r2SCANh gives sodium indate in #166 an atomic volume of 12.2 Å³ per atom. In experiments on V2AlC (P63/mmc), a = 2.91, c = 13.19 Å (MAX phase). rev-vdW-DF2 predicts that V2AlC MAX phase in P63/mmc has a lattice parameter along the a axis of 2.895 Å and a lattice constant c of 13.073 Å.